DFT results

Task: estimate the HSE06 hybrid DFT result for near-interface Al_Hf in an a-HfO2/a-Al2O3 stack (interface 2, depth 2.2 Å into a-HfO2, 6 oxygen neighbors) (remark: one site in one model; a metastable level; involves a charge at which the stack's own anions bond to each other; not converged with the cell's size; this method missed its lab check).
Answer: thermodynamic charge-state transition energy (+1/0) measured from the valence band top of amorphous HfO2 1.74 eV, E_C − E_t (+1/0, a-HfO2) 3.81 eV, thermodynamic charge-state transition energy (+1/0) measured from the valence band top of amorphous Al2O3 1.49 eV and E_C − E_t (+1/0, a-Al2O3) 3.95 eV